Computed values

## Zn at the Σ7 (321) symmetric tilt boundary with a [-111] tilt axis in bcc molybdenum, occupying Mo lattice sites, 1.08 solutes per nm²
r2SCAN meta-GGA results
d_min(Zn-Mo): 2.54 angstrom
Q_Bader of solute Zn: -0.36 e
additional expansion perpendicular to the boundary plane vs. the clean boundary: -0.04 angstrom